Calculated properties

According to RPBE//rev-vdW-DF2, H₂O(ad) + O(ad) → 2 OH(ad) on TaSi₂(101̄2) (Si termination) (remark: not checked against measurements; the surface itself rearranges) has a reaction energy with each species adsorbed separately of -0.28 eV.
According to r²SCAN+rVV10//rev-vdW-DF2, the surface reaction SiClCH₂CHCH₂_ads → CH₂CHCH₂_ads + SiCl_ads at the Co/Si-terminated (100) surface of CoSi (remark: not checked against measurements; the slab's lower magnetic state isn't used) has a reaction energy with each species adsorbed separately of 0.37 eV.
At the rev-vdW-DF2 on r²SCAN+rVV10 geometries level, the reaction Si-N + CH3OH → Si-OCH3 + H-N of one molecule with one Si-N bond in hydrogenated a-SiCN containing 39 atom % H (Si₃₆N₂₂C₂₈H₅₄ supercell) (breaking one 1.79 Å bond picked to give a low-energy product, where the target Si has 4 bonds to N and the outgoing N has 3 to Si, the breaking one meeting the others at 112° and 127°) (remark: the same calculation in r2SCAN+rVV10 missed its lab check on reaction energies; the glass is a bond-switching model) shows an overall reaction energy from the free gas molecule and guest-free glass to the product (negative if downhill) of -1.60 eV.
At the RPBE//rev-vdW-DF2 level, the reaction CH3C(O)2CHC(CH3)O* → acac* + O* on Ru(0001) (acac: acetylacetonate) (remark: not checked against measurements) shows a reaction energy with each species adsorbed separately of -0.95 eV.
At the optB88-vdW//r²SCAN+rVV10 level, the reaction O-H* + SiH4 → O-SiH3* + H2 on model SiOCH: methylated a-SiO₂, 2.8 Si-CH₃ nm⁻², 1.4 OH nm⁻² (1.45 nm² surface unit cell) (remark: not checked against measurements; one patch of a glass that a learned potential made; the slab may have a lower form) shows a ΔE_rxn (separated reactants → adsorbed products) of -1.10 eV, a net reaction energy with reactants and products at infinite separation of -1.04 eV and an energy of desorption of the volatile product of 0.06 eV.
At the RPBE//rev-vdW-DF2 level, HCHO(a) → CH₂(a) + O(a) on the Mo(111) facet (remark: not checked against measurements) shows a reaction energy with each species adsorbed separately of -0.79 eV.
At the RPBE//rev-vdW-DF2 level, HCOOH(a) → HCOO(a) + H(a) on the Ni(111) facet (remark: not checked against measurements) shows a reaction energy with each species adsorbed separately of -0.52 eV.
According to rev-vdW-DF2, W–Br bond cleavage in adsorbed WBr, leaving W* and Br*, on tetragonal WSi₂(112) with Si termination (remark: this method puts whole depositions too far uphill) has a reaction energy with each species adsorbed separately of 0.99 eV.
At the r²SCAN+rVV10 level, the reaction Hf(OtBu)4 → Hf(OtBu)3* + OtBu* (Hf(OtBu)4 = tetrakis(tert-butoxo)hafnium) at a full inhibitor layer of acetylacetone (enol) (bound by Hacac → C5H7O2* + ½ H2; 2.7 per nm²), less one molecule per cell, on bare Cu(111) (1.48 nm² cell) (remark: not checked against measurements; a product has no bond to the surface, and might desorb; includes a rearrangement of the surface; the inhibitors move aside, over an unknown barrier) shows a ΔE_rxn (separated reactants → adsorbed products) of -1.86 eV.
According to optB88-vdW//rev-vdW-DF2, the fragmentation of surface-bound SiH₂N(C(CH₃)(NCH₃))(CH₃) into SiH₂ and N,N'-dimethylacetamidinate (Me-amd) adsorbates on MnP-type RhSi(011) with silicon termination (lattice constants b < a < c) (Me-amd: N,N'-dimethylacetamidinate) (remark: not checked against measurements) has a reaction energy with each species adsorbed separately of 0.06 eV.
At the optB88-vdW//rev-vdW-DF2 level, the reaction Co(Me-amd)* → Co* + Me-amd* on Al/Co-terminated CoAl(110) (Me-amd: N,N'-dimethylacetamidinate) (remark: this method puts whole depositions too far uphill; the program warned about an electronic state) shows a reaction energy with each species adsorbed separately of -0.23 eV.
According to optB88-vdW//rev-vdW-DF2, the reaction (Cp)* → cyclo[CCHCHCHCH]* + H* on Al-terminated θ-CuAl2(001) (remark: not checked against measurements) has a reaction energy with each species adsorbed separately of -0.06 eV.
At the ωB97M-V//r²SCAN+rVV10 level, the reaction O-H* + Hf(NEtMe)4 → O-Hf(NEtMe)3* + HNEtMe (Hf(NEtMe)4 = tetrakis(ethylmethylamido)hafnium) at a full inhibitor layer of (dimethylamino)trimethylsilane (bound by SiMe3(NMe2) + H* → SiC3H9* + C2H7N; 2.5 per nm²), less one molecule per cell, on a-HfO₂ (6.7 OH/nm²) (1.19 nm² surface unit cell) (remark: not checked against measurements; one patch of a glass that a learned potential made) shows a ΔE_rxn (separated reactants → adsorbed products) of -2.02 eV and a net reaction energy with reactants and products at infinite separation of -2.21 eV.
According to HSE06-D3(BJ)//r²SCAN+rVV10, the ligand transfer F* + BCl3 → Cl* + BFCl2, which hands Cl to a top Zr atom (originally bonded to 6 F; already with 2 Cl in place of as many F) on β-ZrF₄ (100) surface (surface unit cell of 1.54 nm²) (remark: not checked against measurements; other bonds change too) has a reaction energy ΔE = E(separated products) − E(separated reactants) of -0.41 eV.
According to rev-vdW-DF2, scission of Al(CH₃)₂Br* into Al(CH₃)₂* and Br* on γ-TiAl(110) terminated by Al (remark: this method puts whole depositions too far uphill) has a reaction energy with each species adsorbed separately of 0.31 eV.
According to rev-vdW-DF2//r²SCAN+rVV10, the reaction [C6H6N]* + WCl5 → Cl* + [C6H6N]WCl4 at a full inhibitor layer of aniline (bound by aniline + OH* → C6H6N* + H2O; 4.5 per nm²) on a-Al₂O₃ (7.2 OH/nm²) (1.11 nm² surface unit cell) (remark: not checked against measurements; one patch of a glass that a learned potential made; the slab has a lower form) has a ΔE_rxn (separated reactants → adsorbed products) of -0.62 eV and a net reaction energy with reactants and products at infinite separation of -0.76 eV.
At the optB88-vdW//rev-vdW-DF2 level, BN(CH₃)₂(a) → N(CH₃)₂(a) + B(a) on the W(110) facet (remark: not checked against measurements) shows a reaction energy with each species adsorbed separately of 0.47 eV.
According to RPBE//r²SCAN+rVV10, the reaction BH2* → BH* + H* (decomposition of an adsorbed fragment; the group's H moves to a surface Ge atom that is three or more bonds from its site, and its B atom bonds to a surface Ge atom that is bonded to its site) at the two atoms of one dimer (Ge-BH2 and Ge-H) on otherwise bare Si(001)-2×1 with a single-atomic-layer Ge termination (surface cell area 2.36 nm²) (remark: not checked against measurements; the surface rearranged as it relaxed) has an energy of the products relative to the reactants of 0.65 eV and a reaction energy to the product, at the best site found of -0.09 eV.
At the RPBE//r²SCAN+rVV10 level, the reaction O-H* + Hf(NMe2)4 → O-Hf(NMe2)3* + HNMe2 (Hf(NMe2)4 = tetrakis(dimethylamido)hafnium) on non-crystalline RuO₂ skin on Ru(0001) carrying 3.8 OH groups per nm² (native oxide of ruthenium, modelled) (1.57 nm² surface unit cell) (remark: not checked against measurements; its electronic state is in doubt; one patch of a glass that a learned potential made) shows a ΔE_rxn (separated reactants → adsorbed products) of -0.50 eV, a net reaction energy with reactants and products at infinite separation of -1.03 eV and an energy of desorption of the volatile product of -0.54 eV.
According to r²SCAN+rVV10//rev-vdW-DF2, the surface reaction NH₃_ads + F_ads → NH₂_ads + HF_ads on Si-terminated tetragonal MoSi₂(112) (remark: not checked against measurements) has a reaction energy with each species adsorbed separately of 1.55 eV.
According to optB88-vdW//rev-vdW-DF2, the reaction AlH(CH3)2Cl* + RuCl3* → Ru(CH3)Cl3* + AlH(CH3)Cl* on Al-terminated RuAl(100) (remark: this method puts whole depositions too far uphill; a bond is so stretched that an adsorbate may be little more than its pieces) has a reaction energy with each species adsorbed separately of -0.28 eV.
At the RPBE//r²SCAN+rVV10 level, the reaction CH3* + H* → CH4(g) (recombinative desorption) at two bonded surface atoms (Ga-CH3 and N-H) on otherwise bare GaN (101̄0) face strained +3.0% parallel to the surface (surface cell area 1.40 nm²) (remark: not checked against measurements) shows an energy of reaction to the separated products of 1.07 eV, an energy change of reaction up to the adsorbed products of 1.18 eV and an energy required to desorb the gaseous product of -0.11 eV.
At the HSE06-D3(BJ)//r²SCAN+rVV10 level, the reaction aniline → NHPh* + H* (by N-H scission, opening one of the surface's Si-Si bonds) on OH/H-terminated Si(100)-(2×1) (one of each per dimer, all OH on the same side of the dimer row) (1.18 nm² surface unit cell) (remark: not checked against measurements) shows an energy change from isolated reactants to adsorbed products, surface annealed of -0.82 eV.
At the r²SCAN+rVV10 level, the reaction O-H* + hexyne → O-(hexyne·H)* (hexyne = 3-hexyne) on wz-CoO(0001) with 5.7 bridging OH nm⁻², as a model of the native oxide on cobalt (1.40 nm² surface unit cell) (remark: not checked against measurements) shows an energy change from isolated reactants to adsorbed products, surface annealed of -1.93 eV.
At the optB88-vdW//rev-vdW-DF2 level, CHCHCHCHCH(a) → CHCHCHCHC(a) + H(a) on the Ir(111) facet (remark: not checked against measurements) shows a reaction energy with each species adsorbed separately of -0.22 eV.
At the r²SCAN+rVV10//rev-vdW-DF2 level, the reaction iPr-amd* → CH3CH(CH2)NC(CH3)NCH(CH3)CH3* + H* on Co(0001) (iPr-amd: N,N'-diisopropylacetamidinate) (remark: not checked against measurements) shows a reaction energy with each species adsorbed separately of -0.29 eV.
According to rev-vdW-DF2//r²SCAN+rVV10, the reaction BuSH → SBu* + H* (by S-H scission, opening one of the surface's Si-N bonds; BuSH = butanethiol) on β-Si₃N₄(0001) surface terminated with 6.0 Si-H and 6.0 NH groups per nm² (1.50 nm² surface unit cell) (remark: not checked against measurements) has a ΔE_rxn (separated reactants → adsorbed products) of 0.57 eV.
At the r²SCAN+rVV10 level, the reaction B-C + NH3 → B-NH2 + H-C of one molecule with one B-C bond in a-SiBCN (8 at.% H, Si₂₈B₂₄N₅₄C₈H₁₀ supercell) (at one 1.64 Å bond picked for a low transition state and for a low product, with the attacked B bonded to 1 N and 2 C, and the leaving C to 2 B and 2 Si at angles of 91°, 117° and 121° to the bond) (remark: this method missed its lab check on reaction energies; the glass is a bond-switching model; this glass's gap and easiest reactions may be those of defects) shows an overall reaction energy from the free gas molecule and guest-free glass to the product (negative if downhill) of -2.08 eV.
According to optB88-vdW//rev-vdW-DF2, cyclo[CCH(O)CHCHCHCH₂]* + O* → cyclo[CCH(O)CHCHCHCH]* + OH* on Rh(211) (remark: not checked against measurements) has a reaction energy with each species adsorbed separately of -0.38 eV.
At the r²SCAN+rVV10//rev-vdW-DF2 level, loss of one Cl atom from adsorbed SiClF₂ to the surface, forming SiF₂* and Cl*, on Si-terminated TiSi₂ (C54) (111) (remark: not checked against measurements) shows a reaction energy with each species adsorbed separately of 0.24 eV.
At the r²SCAN+rVV10 level, the reaction Cl* + H* → HCl(g) (recombinative desorption) at the two atoms of one dimer (Ge-Cl and Ge-H) on otherwise H-covered Ge(001)-(2×1) with an in-plane strain of +1.5% (surface cell area 2.64 nm²) (remark: not checked against measurements) shows an energy of reaction to the separated products of 2.12 eV.
According to optB88-vdW//rev-vdW-DF2, the reaction Al(CH3)2(Cp)* → Al(CH3)2* + (Cp)* on Al/Ir-terminated IrAl(110) (remark: this method puts whole depositions too far uphill) has a reaction energy with each species adsorbed separately of 0.19 eV.